First-principles data

| Formula | Symmetry | Functional | Nearest neighbours (Ag–Se) [Å] | Nearest neighbours (Te–Se) [Å] | Nearest neighbours (K–Se) [Å] |
|---|---|---|---|---|---|
| K<sub>2</sub>Ag<sub>2</sub>TeSe<sub>4</sub> | C2/m, #12 | r2SCAN+rVV10 | 2.69 | 2.84 | 3.26 |